Formula	Symmetry	Theory	Result
Ga4O11As2	P1	DFT-HSE06	calculated minimum direct band gap 4.02 eV
Sc2Ge2SeS4	P-3m1	DFT-HSE06	calculated minimum direct band gap 1.35 eV
Ba10Ru6O31	P31m	DFT-HSE06	calculated minimum direct band gap 1.18 eV
Cd2GeSiAs4	I-4	DFT-HSE06	calculated minimum direct band gap 1.01 eV
CuYS2	P3m1	DFT-r2SCAN	calculated minimum direct band gap 2.25 eV
HfZn2Se4	I-4	r2SCAN+rVV10	calculated minimum direct band gap 2.26 eV
BaB2C8	P21/c	DFT-HSE06	calculated minimum direct band gap 0.79 eV; ρ_calc 2.88 g/cm³; E_hull (compound itself excluded from the hull) 3 meV per atom
Sn2TeSe	P2_1	DFT-HSE06	calculated minimum direct band gap 1.05 eV
BaMgZnP2	P3m1	r2SCANh	calculated minimum direct band gap 2.00 eV; ρ_calc 4.07 g/cm³; E_hull (compound itself excluded from the hull) 23 meV per atom
Mn2MgSe2S	P3m1	DFT-HSE06	calculated minimum direct band gap 3.12 eV
Hg5Ag2GeS8	I-4m2	DFT-HSE06	calculated minimum direct band gap 0.68 eV
TiScO3	Cc	DFT-HSE06	calculated minimum direct band gap 2.26 eV; ρ_calc 4.20 g/cm³; E_hull (compound itself excluded from the hull) 33 meV per atom
BeRuGe	I4mm	DFT-HSE06	calculated minimum direct band gap 1.05 eV
Sn2YLaO7	Imma	DFT-HSE06	calculated minimum direct band gap 4.46 eV
In2Cd3HgAs2S4	P1	HSEsol	calculated minimum direct band gap 1.25 eV; calculated energy gap including spin-orbit interaction 1.20 eV; ρ_calc 5.62 g/cm³; E_hull (compound itself excluded from the hull) 41 meV per atom
LuYB2O6	R-3	r2SCAN0	calculated minimum direct band gap 8.37 eV; ρ_calc 5.53 g/cm³; E_hull (compound itself excluded from the hull) 31 meV per atom